Calculated properties

Task: estimate the r²SCAN result for aluminium oxide in R3m.
Answer: hole effective mass mh* in the (001) plane 1.7 mₑ and hole eff. mass (c direction) 0.46 mₑ

Task: estimate the r2SCAN+rVV10 result for Y2Se2S in Immm.
Answer: convex hull distance ΔE_hull 37 meV atom⁻¹, energy of cohesion 5.67 eV per atom and ρ_calc 4.45 g/cc

Q: What does r²SCAN give for Y3Mg3PdCuAu in P-6?
A: The DOS at the Fermi level is 0.77 per eV per atom.

Task: estimate the r²SCAN result for LaCr2P2 in I4/mmm (remark: metallic, and in good metals electrons carry most of the heat).
Answer: Pugh's ductility index (B/G) 1.72, longitudinal speed of sound 5.16 km/s, transverse speed of sound 2.95 km/s, average elastic wave velocity vm 3.28 km/s, Debye temperature TD 372 K and minimum lattice thermal conductivity κ_min 0.89 W/(m·K)

Q: What does r2SCAN+rVV10 give for K4Pu3SbS8 in R-3m?
A: The enthalpy of formation is -1.69 eV per atom.

Q: What does r²SCAN give for LaScCu4 in P6/mmm?
A: The enthalpy of formation is -0.21 eV per atom.

Task: estimate the r2SCAN+rVV10 result for EuIF in P4/nmm.
Answer: onset of opposite-spin states below the top of the valence band 3.14 eV and opposite-spin CBM relative to the overall CBM 0.35 eV

Q: What does r2SCAN+U+rVV10 give for Cu2MoBr6 in C2/m?
A: The Fermi-level DOS projected onto Cu 3d orbitals (per eV per Cu atom) is 1.53, the Fermi-level DOS projected onto Mo 4d orbitals (per eV per Mo atom) is 0.073 and the Fermi-level DOS projected onto Br 4p orbitals (per eV per Br atom) is 0.37.

Task: estimate the r²SCAN result for SrMg3Al2 in C2/m.
Answer: elastic constant C11 56.2 GPa, elastic constant C12 30.7 GPa, elastic constant C13 27.8 GPa, elastic constant C22 70.1 GPa, elastic constant C23 21.5 GPa and elastic constant C33 64.2 GPa

Q: What does r²SCAN give for Sr2CoCuSn4 in Amm2?
A: The calculated bandgap is 0.00 eV.

Task: estimate the r²SCAN result for Y4Ni2Ge4Bi in C2/m.
Answer: unscreened plasma frequency 2.42 eV, rms band velocity at the Fermi level 3.58 ×10⁵ m/s, electrical resistivity times electron MFP 31.8 ×10⁻¹⁶ Ω m², min. plasma freq. 2.33 eV, maximum Drude plasma frequency 2.57 eV and product of resistivity and electron mean free path along the most favourable axis 28.4 ×10⁻¹⁶ Ω m²

Q: What does r2SCAN+U give for Sr5FeMo4O15 in P1?
A: The convex hull distance ΔE_hull is 14 meV atom⁻¹ and the ρ_calc is 5.85 g/cc.

Task: estimate the r2SCAN+rVV10 result for La10Sb3Te3 in P-62m.
Answer: density of states at the Fermi energy including spin-orbit interaction 0.70 per eV per atom

Q: What does r²SCAN give for Zr3AlC in Cmcm?
A: The elastic constant C44 is 95.9 GPa, the elastic constant C55 is 97.5 GPa and the elastic constant C66 is 112 GPa.

Task: estimate the r²SCAN result for Nb3SiC in Cmcm.
Answer: mean Bader basin volume V_Bader of Nb 14.1 Å³, mean Bader basin volume V_Bader of Si 18.2 Å³ and mean Bader basin volume V_Bader of C 11.3 Å³

Q: What does r²SCAN give for VWCr2 in F-43m?
A: The real part of the relative permittivity at 633 nm is 4.5 and the imaginary part of the dielectric function at 633 nm is 31.